Compound & Space group & Functional & Magnetization M [μB/atom] \\
\hline
monoclinic ordered BaTe$_{0.5}$Se$_{1.5}$ & Pc & r2SCAN+rVV10 & 0.00 \\
orthorhombic caesium tetrachloropalladate(II) & Cmce & r2SCAN+rVV10 & 0.00 \\
Ba2AsBr & R-3m & r2SCAN+rVV10 & 0.00 \\
rhombohedral Tl$_2$AgI$_3$ & R-3 & r2SCAN+rVV10 & 0.00 \\